First-principles data

According to DFT (PBEsol), Ga2AlIn4P7 [Imm2] has a formation energy from the elements of -0.3 eV per atom. According to hybrid DFT (HSE06), tetragonal AuCu2VSe4 [P-42m] has a formation energy from the elements of -0.5 eV per atom.